Q: What does RPBE//r2SCAN+rVV10 give for the etch step (*O)2Si(OH)2 + HF(g) + NH3(g) → (*O)SiF(OH)2 + *OH + NH3(g) (HF breaking the Si-O back bond, with NH3 as the proton's relay) on hydroxylated α-quartz SiO$_2$(0001) with 9.7 geminal silanols per nm² (periodic surface cell, 1.44 nm² in area) (remark: not checked against measurements; a proton is already shared or passed in the adsorbed state)?
A: The combined adsorption energy of the two reactant molecules before reaction (negative = exothermic) is -0.72 eV.

Q: What does BEEF-vdW on rev-vdW-DF2 geometries give for an ordered monolayer of the thiol C18H38S (R-SH → RS* + ½ H2, R = octadecyl) on bare tetragonal W2N(001), of the β-Mo2N type (3.64 molecules per nm², 2 per cell) (remark: not checked against measurements)?
A: The substrate work function before coating is 4.18 eV.